Calculated properties

crystal, symmetry, theory, remark, HfPtAl–ZrPtAl mixing energy (P6̄2m endmembers as reference) [meV per atom]
orthorhombic Al₃HfPt₃Zr₂, Amm2, DFT-r2SCAN, doubtful: the cell and its end members may not have kept one structure, -2.386